{"compound": "rhombohedral TlAsO3", "space_group": "R-3, No. 148", "method": "an optimally tuned hybrid (PBE-based, with a spin-orbit correction)", "calculated excess of the least direct gap over the band gap, by the optimally tuned hybrid [eV]": 0.19}
{"compound": "trigonal PbCu2SiS4", "space_group": "P3121, No. 152", "method": "an optimally tuned hybrid (PBE-based, with a spin-orbit correction)", "calculated excess of the least direct gap over the band gap, by the optimally tuned hybrid [eV]": 0.25}
{"compound": "tetragonal BeSnP2", "space_group": "I-42d, No. 122", "method": "an optimally tuned hybrid (PBE-based, with a spin-orbit correction)", "calculated excess of the least direct gap over the band gap, by the optimally tuned hybrid [eV]": 0.13}
{"compound": "monoclinic Ba2LaAg5Se6", "space_group": "C2/m, No. 12", "method": "an optimally tuned hybrid (PBE-based, with a spin-orbit correction)", "calculated excess of the least direct gap over the band gap, by the optimally tuned hybrid [eV]": 0.23}
{"compound": "Mg2ZnO3", "space_group": "I4/mmm", "method": "an optimally tuned hybrid (PBE-based, with a spin-orbit correction)", "calculated excess of the least direct gap over the band gap, by the optimally tuned hybrid [eV]": 0.84}
{"compound": "molybdomenite (lead(II) selenite)", "method": "an optimally tuned hybrid (PBE-based, with a spin-orbit correction)", "calculated excess of the least direct gap over the band gap, by the optimally tuned hybrid [eV]": 0.00}
{"compound": "monoclinic LaSbS3", "space_group": "P21/c, No. 14", "method": "an optimally tuned hybrid (PBE-based, with a spin-orbit correction)", "calculated excess of the least direct gap over the band gap, by the optimally tuned hybrid [eV]": 0.24}
{"compound": "Ba2PbSi2O6(SO4)", "space_group": "Pnma", "method": "an optimally tuned hybrid (PBE-based, with a spin-orbit correction)", "calculated excess of the least direct gap over the band gap, by the optimally tuned hybrid [eV]": 0.42}
{"compound": "orthorhombic ZnBeO2", "space_group": "Pna21, No. 33", "method": "an optimally tuned hybrid (PBE-based, with a spin-orbit correction)", "calculated excess of the least direct gap over the band gap, by the optimally tuned hybrid [eV]": 0.00}
{"compound": "tetragonal AgCu2AsS4", "space_group": "I-4, No. 82", "method": "an optimally tuned hybrid (PBE-based, with a spin-orbit correction)", "calculated excess of the least direct gap over the band gap, by the optimally tuned hybrid [eV]": 0.00}
{"compound": "monoclinic BaLaRhTiO6", "space_group": "P21/m, No. 11", "method": "an optimally tuned hybrid (PBE-based, with a spin-orbit correction)", "calculated excess of the least direct gap over the band gap, by the optimally tuned hybrid [eV]": 0.01}
{"compound": "tetragonal ordered SiSe0.5S1.5", "space_group": "P42/nmc, No. 137", "method": "an optimally tuned hybrid (PBE-based, with a spin-orbit correction)", "calculated excess of the least direct gap over the band gap, by the optimally tuned hybrid [eV]": 0.02}